Simulation summary

- KAgTeCl6 (P312): r2SCAN shifted to the HSE06 gap + spin-orbit coupling E_onset (direct absorption, α = 1/μm) 3.35 eV, calculated absorption onset energy minus bandgap 0.09 eV, E_onset (direct absorption, α = 10/μm) 3.83 eV, α_dir(589 nm) 0.00 per μm, maximum theoretical PV efficiency for a 0.5-micrometer-thick absorber (direct absorption only) 2.0 %
- KBiIF3 (C2/m, #12): r2SCAN shifted to the HSE06 gap E_onset (direct absorption, α = 1/μm) 4.04 eV, calculated absorption onset energy minus bandgap 0.13 eV, E_onset (direct absorption, α = 10/μm) 4.31 eV, α_dir(589 nm) 0.00 per μm, maximum theoretical PV efficiency for a 0.5-micrometer-thick absorber (direct absorption only) 0.0 %
- Rb3BiSc2Se6 (C2/m, #12): r2SCAN shifted to the HSE06 gap + spin-orbit coupling E_onset (direct absorption, α = 1/μm) 2.77 eV, calculated absorption onset energy minus bandgap 0.09 eV, E_onset (direct absorption, α = 10/μm) 2.79 eV, α_dir(589 nm) 0.00 per μm, maximum theoretical PV efficiency for a 0.5-micrometer-thick absorber (direct absorption only) 7.2 %
- C4H12BrP (P6_3mc, #186): r2SCAN+rVV10 shifted to the HSE06 gap E_onset (direct absorption, α = 1/μm) 5.81 eV, calculated absorption onset energy minus bandgap 0.11 eV, E_onset (direct absorption, α = 10/μm) 6.36 eV, α_dir(589 nm) 0.00 per μm, maximum theoretical PV efficiency for a 0.5-micrometer-thick absorber (direct absorption only) 0.0 %
- CaVF5 (P2_1/c, #14): r2SCAN+U shifted to the HSE06 gap E_onset (direct absorption, α = 1/μm) 5.86 eV, calculated absorption onset energy minus bandgap 2.08 eV, E_onset (direct absorption, α = 10/μm) 7.16 eV, α_dir(589 nm) 0.00 per μm, maximum theoretical PV efficiency for a 0.5-micrometer-thick absorber (direct absorption only) 0.1 %
- BaMnF5 (P2_12_12_1, #19): r2SCAN+U shifted to the HSE06 gap E_onset (direct absorption, α = 1/μm) 3.82 eV, calculated absorption onset energy minus bandgap 0.08 eV, E_onset (direct absorption, α = 10/μm) 3.95 eV, α_dir(589 nm) 0.00 per μm, maximum theoretical PV efficiency for a 0.5-micrometer-thick absorber (direct absorption only) 0.3 %
- Na3BiSiO4(CO3) (P2_1/m, #11): r2SCAN shifted to the HSE06 gap + spin-orbit coupling E_onset (direct absorption, α = 1/μm) 3.96 eV, calculated absorption onset energy minus bandgap 0.03 eV, E_onset (direct absorption, α = 10/μm) 4.11 eV, α_dir(589 nm) 0.00 per μm, maximum theoretical PV efficiency for a 0.5-micrometer-thick absorber (direct absorption only) 0.0 %
- Ba2Y3Si2O8F5 (Pba2, #32): r2SCAN shifted to the HSE06 gap E_onset (direct absorption, α = 1/μm) 7.40 eV, calculated absorption onset energy minus bandgap 0.70 eV, E_onset (direct absorption, α = 10/μm) 7.75 eV, α_dir(589 nm) 0.00 per μm, maximum theoretical PV efficiency for a 0.5-micrometer-thick absorber (direct absorption only) 0.0 %
- RbK2AlF6 (P2_1/c, #14): r2SCAN shifted to the HSE06 gap E_onset (direct absorption, α = 1/μm) 9.17 eV, calculated absorption onset energy minus bandgap 0.52 eV, E_onset (direct absorption, α = 10/μm) 9.71 eV, α_dir(589 nm) 0.00 per μm, maximum theoretical PV efficiency for a 0.5-micrometer-thick absorber (direct absorption only) 0.0 %
- C10H16CaCuO10 (P-1, #2): r2SCAN+rVV10 shifted to the HSE06 gap E_onset (direct absorption, α = 1/μm) 4.45 eV, calculated absorption onset energy minus bandgap 0.27 eV, E_onset (direct absorption, α = 10/μm) 4.98 eV, α_dir(589 nm) 0.00 per μm, maximum theoretical PV efficiency for a 0.5-micrometer-thick absorber (direct absorption only) 0.0 %
- Rb3Cd2PdF9 (P-3m1, #164): r2SCAN shifted to the HSE06 gap E_onset (direct absorption, α = 1/μm) 3.85 eV, calculated absorption onset energy minus bandgap 0.20 eV, E_onset (direct absorption, α = 10/μm) 4.10 eV, α_dir(589 nm) 0.00 per μm, maximum theoretical PV efficiency for a 0.5-micrometer-thick absorber (direct absorption only) 0.2 %
- C11H14O4 (P2_1, #4): r2SCAN+rVV10 shifted to the HSE06 gap E_onset (direct absorption, α = 1/μm) 5.40 eV, calculated absorption onset energy minus bandgap 0.05 eV, E_onset (direct absorption, α = 10/μm) 5.49 eV, α_dir(589 nm) 0.00 per μm, maximum theoretical PV efficiency for a 0.5-micrometer-thick absorber (direct absorption only) 0.0 %
- CuAlSiSe4 (I-4, #82): r2SCAN shifted to the HSE06 gap E_onset (direct absorption, α = 1/μm) 3.20 eV, calculated absorption onset energy minus bandgap 0.07 eV, E_onset (direct absorption, α = 10/μm) 3.52 eV, α_dir(589 nm) 0.00 per μm, maximum theoretical PV efficiency for a 0.5-micrometer-thick absorber (direct absorption only) 2.7 %
- Am2(CO3)2(C2O4)·2H2O (Amm2, #38): r2SCAN shifted to the HSE06 gap E_onset (direct absorption, α = 1/μm) 3.44 eV, calculated absorption onset energy minus bandgap 0.09 eV, E_onset (direct absorption, α = 10/μm) 6.38 eV, α_dir(589 nm) 0.00 per μm, maximum theoretical PV efficiency for a 0.5-micrometer-thick absorber (direct absorption only) 1.4 %
- C17H16N2O4 (P-1): r2SCAN+rVV10 shifted to the HSE06 gap E_onset (direct absorption, α = 1/μm) 4.25 eV, calculated absorption onset energy minus bandgap 0.09 eV, E_onset (direct absorption, α = 10/μm) 4.29 eV, α_dir(589 nm) 0.00 per μm, maximum theoretical PV efficiency for a 0.5-micrometer-thick absorber (direct absorption only) 0.0 %
- Ni(C2H8N2)(C2O4) (C2/m, #12): r2SCAN+rVV10 shifted to the HSE06 gap E_onset (direct absorption, α = 1/μm) 4.17 eV, calculated absorption onset energy minus bandgap 0.37 eV, E_onset (direct absorption, α = 10/μm) 4.85 eV, α_dir(589 nm) 0.00 per μm, maximum theoretical PV efficiency for a 0.5-micrometer-thick absorber (direct absorption only) 0.0 %